sapphire (Al$_2$O$_3$), Cu at an interstitial site, overall spin moment 1 μB when the defect charge is +2, 0 μB when it is +1 by HISS (remark: such values missed their lab check) => relaxation energy (charge +2, from the geometry of charge +1) 1.56 eV, Huang Rhys factor (charge +2, from the geometry of charge +1) 20, effective phonon energy (charge +2, along the +2/+1 configuration coordinate) 72 meV, relaxation energy (charge +1, from the geometry of charge +2) 1.61 eV, Huang Rhys factor (charge +1, from the geometry of charge +2) 21, effective phonon energy (charge +1, along the +2/+1 configuration coordinate) 71 meV
4H-SiC, Ti atom occupying a Si lattice site paired with H at an interstitial site, Si_k site, net magnetic moment 0 μB when the charge is +1 and 1 μB when it is 0 by HSE06 (remark: one charge is never the lowest (negative U); such values missed their lab check) => relaxation energy (charge +1, from the geometry of charge 0) 0.68 eV, Huang Rhys factor (charge +1, from the geometry of charge 0) 17, effective phonon energy (charge +1, along the +1/0 configuration coordinate) 36 meV, relaxation energy (charge 0, from the geometry of charge +1) 0.62 eV, Huang Rhys factor (charge 0, from the geometry of charge +1) 19, effective phonon energy (charge 0, along the +1/0 configuration coordinate) 29 meV
hexagonal La$_2$O$_3$ (space group P-3m1, trigonal), Fe atom occupying a La lattice site, overall spin moment 7 μB when the defect charge is +2, 6 μB when it is +1 by HSE06 (remark: from an extrapolated curve; such values missed their lab check) => relaxation energy (charge +2, from the geometry of charge +1) 1.04 eV
argutite (GeO$_2$), Cr atom occupying a Ge lattice site, overall spin moment 1 μB when the defect charge is +1, 2 μB when it is 0 by r²SCAN (remark: one charge would lose its carrier to a band; from an extrapolated curve; such values missed their lab check) => relaxation energy (charge +1, from the geometry of charge 0) 0.65 eV, Huang Rhys factor (charge +1, from the geometry of charge 0) 8.7